Simulation summary

Cr2SeO5 in C2/m was studied in PBE+U, where its largest spin moment on one atom equals 3.710 μB.